DFT results

W3GeSn5 (Fmm2) was studied in r2SCAN, where its calculated band gap Eg equals 0.00 eV. ScTaH2 (Pmmm) was studied in PBEsol (remark: without LO-TO splitting), where its highest Γ-point phonon frequency equals 1485 cm^-1. Within SevenNet-0+D3(BJ) (machine-learned potential), GeSi₃O₈ (P321, no. 150) (P321 ordered phase, 12% dissimilar pairs) is found to have a total energy with respect to the P3-ordered phase of -3.916 meV atom⁻¹. CaCo₂SnO₆ (R32, no. 155) (6 GPa) was studied in PBEsol (remark: doubtful: the gap is so narrow that the bands may be crossed or inverted), where its calculated direct gap Eg,dir equals 0.217 eV.